Crystal & Symmetry & System & Method & Remark & Result \\
\hline
intermediate of the gas-phase oxidative addition Ir(hfac)(CO) + CH4 → IrH(hfac)(CH3)(CO) & - & singlet, with both the old and the new bonds; hfac: hexafluoroacetylacetonate & ωB97X-D3(BJ) & - & entropy relative to the separated reactants at 298 K and 1 bar -131.1 J/(mol K); sum of Hirshfeld charges on the atoms of the first reactant -0.15 e \\
missing O atom near the interface of an Al2SiO5 film on GaN(0001) & - & GaN(000-1) N-face/amorphous Al2SiO5, interface 2, 3.3 Å into the Al2SiO5, site with 1 Al + 1 Si nearest neighbours & r2SCAN & one site in one model; a metastable level in HSE06; a nearby site is lower; a lower state of another sort isn't counted; the same calculation in HSE06 missed its lab check & +1/0 trap level above the GaN valence band edge 1.34 eV \\
4H-silicon carbide & P6_3mc & vanadium at the silicon position adjacent to magnesium at the silicon position, 4H polytype, charge -2, spin 1/2, on the quasi-cubic site of Si and the quasi-cubic site of Si, about C1 symmetry, nucleus: Si with 4 C at 1.81 to 1.90 Å, 3.1 Å from the atom with the most spin & DD-PBE0 on HSE06 geometries & - & local spin population from Voronoi analysis 0.007 electrons \\
nitrogen adatom on amorphous Ta2O5 with a surface OH density of 4.7 per nm² & - & adsorbate surface density 0.79 × 10¹⁸ m⁻² & RPBE-D3//r2SCAN+rVV10 & not checked against measurements; one small patch, and a learned potential made the glass; the surface is metastable, as it has a lower form; a bond of the surface opens & adsorption energy, defined as E(adsorbate/surface) − E(surface) − E(free adsorbate) -1.73 eV; adsorption energy referenced to half a gas-phase N2 molecule 3.33 eV \\
fluorinated β-Ga2O3 (010) surface in reconstructed form, terminal and bridging F present, with 2.2 O per nm² replaced by 2 F each & - & reaction O(surface) + F2(g) → 2 F(surface) + 1/2 O2(g), surface area of 1.37 nm² per cell & HSE06//r2SCAN+rVV10 & not checked against measurements; a rebuilt layer, which a real surface needn't reach & mean energy change of the reaction on going from zero to this coverage -4.05 eV \\
rock-salt magnesium oxide & - & sodium at the magnesium position adjacent to boron at the magnesium position, charge +1, spin 1/2, about C1 symmetry, nucleus: Mg with 6 O at 2.02 to 2.15 Å, 2.02 Å from the atom with the most spin & DD-PBE0 on HSE06 geometries & the isotropic part lacks core polarization & isotropic part of the ²⁵Mg hyperfine tensor 3.55 MHz; anisotropic ²⁵Mg hyperfine coupling constant b (A∥ = a + 2b) -0.45 MHz \\
cubic ordered Mg0.25Zn0.75Se & P-43m & aluminum at the magnesium position, ordered phase of the alloy & r2SCAN & - & aluminum Bader net charge at a total defect charge of +1 2.24 e \\
non-crystalline In–Ga–Zn oxide with [In]:[Ga]:[Zn] = 3:1:2 & - & O atom (bonded to 1 In and 3 Zn; to 1 In and 4 Zn without the defect; 2.74 Å from the defect) at an O vacancy with one H 2.8 Å away (charge -1; as H on metal; the missing O was bonded to 2 In, 1 Ga and 1 Zn; the metals nearest to the vacant site are In at 1.5 Å, In at 2.1 Å, Zn at 2.2 Å, Ga at 2.2 Å and Ga at 3.4 Å) & HSE06 on r2SCAN geometries & such values missed their lab check; a learned potential made the glass; metals trap two of the electrons, and in HSE06 such forms are almost never as stable as charge +1 & ¹⁷O C_Q -2.18 MHz \\
O_i in an a-Al2O3 stack with TiN(001) electrodes on both sides & - & depth in electrode 2.1 Å (from interface 1), sheet density 8.6×10¹³ cm⁻² & LAK & one site in one model; the defect moves or rebonds away from this site & Bader charge on O -1.47 e \\
reaction Ti(N(CH3)2)2Cl2* + H* → Ti(N(CH3)2)2Cl* + HCl* on Al-terminated γ-TiAl(110) precovered with 6.6 H per nm² & - & in-plane cell area 1.37 nm² & optB88-vdW//rev-vdW-DF2 & the same calculation in rev-vdW-DF2 missed its lab check on clean surfaces' barriers; the layer has a lower arrangement that the search missed; the layer rearranges into a lower form than its reference; only an estimate, as no saddle converged & TS energy shift, covered minus clean surface, gas-referenced -0.42 eV \\
non-crystalline In–Ga–Zn oxide with [In]:[Ga]:[Zn] = 10:1:1 & - & Zn atom (bonded to 4 O; to 5 O without the defect; 2.41 Å from the defect) at an O vacancy with one H 2.1 Å away (charge -1; as H on metal; the missing O was bonded to 3 In and 1 Zn; the metals nearest to the vacant site are In at 1.6 Å, In at 1.8 Å, Zn at 2.4 Å, In at 2.8 Å and In at 3.5 Å) & r2SCAN & not checked against measurements; a learned potential made the glass; it may ionize in a larger cell; metals trap two of the electrons, and in HSE06 such forms are almost never as stable as charge +1; without the cell's charged background, about 0.2 eV higher per unit of positive charge; with the core hole its sign may differ & Zn 1s binding energy shift without final-state effects, relative to the Zn average in the defect-free film 0.54 eV; initial-state Zn 1s core-level binding energy shift relative to the same atom in the defect-free structure 0.58 eV \\
polar o-ZrO2 with 6.25% of the cations replaced by Lu and 1.56% of the O sites left vacant as compensation & - & Zr30Lu2O63 SQS (one configuration), (111) film strained biaxially by -2%, collective polarization reversal, o-t-o path & r2SCAN & not checked against measurements; probably an upper bound & activation barrier for ferroelectric switching 25.2 meV per formula unit \\